When trigonal ordered CuAl₀.₇₅Ga₀.₂₅O₂ in P3̄m1 is calculated with DFT (PBEsol), the formation energy is -1.93 eV/atom. When rhombohedral MoSn₂Te₆ in R3̄ is calculated with r2SCAN meta-GGA (remark: doubtful: it includes the strain energy of another functional's geometry), the formation energy is -0.13 eV/atom. When geikielite (MgTiO3) in R-3 is calculated with DFT (PBE) (remark: doubtful: it includes the strain energy of another functional's geometry), the formation energy is -2.93 eV/atom. When it is measured, the formation enthalpy is -1576.2 kJ/mol. We ran PET-OMat-S (machine-learned potential) on CoNi3 in P63/mmc and found that its formation energy is 0.01 eV/atom. We ran DFT (PBE) on orthorhombic ordered Ba₀.₅Sr₀.₅ZrO₃ in Amm2 and found that its formation energy is -3.30 eV/atom. We ran SevenNet-l3i5 (machine-learned potential) on rhombohedral ScGaAl₂O₆ in R3 and found that its formation energy is -2.81 eV/atom. When trigonal CdZn₅S₄Se₂ in P3m1 is calculated with MACE-MPA-0+D3(BJ) (machine-learned potential), the formation energy is -0.76 eV/atom. When rhombohedral Ca₃MgNi₁₄ in R3m is calculated with DFT (PBE), the formation energy is -0.15 eV/atom. When Al5GaN6 in P31m is calculated with MS2 (remark: doubtful: it includes the strain energy of another functional's geometry), the formation energy is -1.30 eV/atom. We ran SCAN on WC-type TaN (remark: doubtful: it includes the strain energy of another functional's geometry) and found that its formation energy is -1.29 eV/atom. In the lab, TaN (phase not stated) shows a formation enthalpy of -58.2 kcal/mol (298 K). We ran SevenNet-0 (machine-learned potential) on tetragonal ordered Sn₀.₂₅Ge₀.₁₂₅Si₀.₆₂₅ in P4̄2m and found that its formation energy is 0.10 eV/atom. When monoclinic ordered PbSn₂S₁.₅Se₁.₅ in P2/m is calculated with DFT (PBEsol), the formation energy is -0.47 eV/atom. When monoclinic Nb₃Pt₃SnGeSi₂ in Pm is calculated with r2SCAN meta-GGA, the formation energy is -0.45 eV/atom. We ran DFT (PBEsol) on monoclinic ordered Sn₀.₅Si₀.₅O₂ in P2₁ (remark: doubtful: it includes the strain energy of another functional's geometry) and found that its formation energy is -2.06 eV/atom. We ran r2SCAN meta-GGA on rhombohedral ordered In₀.₅Ga₀.₅Sb₀.₅P₀.₅ in R3m (remark: doubtful) and found that its formation energy is -0.21 eV/atom. When monoclinic CoPdGe₂ in P2₁ is calculated with revPBE (remark: doubtful: it includes the strain energy of another functional's geometry), the formation energy is -0.14 eV/atom. When orthorhombic Te₂MoO₉ in Cmmm is calculated with DFT-LDA (remark: doubtful: it includes the strain energy of another functional's geometry), the formation energy is -1.51 eV/atom. When tetragonal ordered Ba₀.₅Sr₀.₅NbO₃ in P4/mmm is calculated with DFT-LDA (remark: doubtful: it includes the strain energy of another functional's geometry), the formation energy is -3.33 eV/atom. We ran rev-vdW-DF2 on monoclinic TiPtTe₄ in P2/m and found that its formation energy is -0.45 eV/atom. We ran DFT (PBEsol) on YScGaN3 in I4mm and found that its formation energy is -1.25 eV/atom. We ran DFT-LDA on Ba2LaFe3O9 in P-3m1 and found that its formation energy is -2.49 eV/atom. When cubic BaPbO₃ is calculated with DFT (PBEsol), the formation energy is -1.77 eV/atom. We ran DFT (PBE) on monoclinic TiTaAl₆ in C2/m and found that its formation energy is -0.37 eV/atom. When tetragonal IrRh₂Al in P4/mmm is calculated with DFT (PBE) (remark: doubtful: it includes the strain energy of another functional's geometry), the formation energy is -0.39 eV/atom. We ran PET-MAD-S 1.6 (machine-learned potential) on orthorhombic TaSiCSn in Pmm2 and found that its formation energy is 0.52 eV/atom. When PtSSe in P1 is calculated with PBE+D3(BJ), the formation energy is -0.42 eV/atom. When ReSeTe in P-6m2 is calculated with r²SCAN+rVV10 (remark: doubtful: it includes the strain energy of another functional's geometry), the formation energy is 0.05 eV/atom. We ran DFT (PBEsol) on Ag3In3Sn2 in Pm and found that its formation energy is 0.01 eV/atom. We ran DFT (PBEsol) on trigonal ordered TaReSe₀.₅Te₃.₅ in P3m1 (remark: doubtful: it includes the strain energy of another functional's geometry) and found that its formation energy is -0.01 eV/atom. When RuAsI in P-6m2 is calculated with PET-OMat-S (machine-learned potential) (remark: doubtful: it includes the strain energy of another functional's geometry), the formation energy is 0.26 eV/atom. When trigonal Ba₃ZrTi₂O₉ in P3̄m1 is calculated with DFT (PBE) (remark: doubtful: it includes the strain energy of another functional's geometry), the formation energy is -3.13 eV/atom. When monoclinic ordered Ga₀.₅Al₀.₅P₀.₂₅Sb₀.₇₅ in Pm is calculated with DFT (PBEsol), the formation energy is -0.14 eV/atom.